DFT results

1. Li2RbSb2Sc (#164): MACE-MPA-0 (machine-learned potential) volume 27.4 A^3/atom
2. K4Li4SSeTe2 (#107): DFT-PBEsol volume 25.7 A^3/atom